According to ωB97X-D3(BJ), the reactant complex of the gas-phase ligand exchange PtH(CH3)2Cp + BH3 → PtH2(CH3)Cp + BH2CH3 (singlet) has a length of the Pt–C bond that is cleaved in the reaction of 2.06 Å, a Mayer bond order of the Pt–C bond broken in the reaction of 0.96, a length of the B–H bond that is cleaved in the reaction of 1.20 Å, a Mayer bond order of the B–H bond broken in the reaction of 0.98, a Pt–H separation for the bond created by the reaction of 2.87 Å and a MBO of the Pt–H bond that forms in the reaction of 0.00.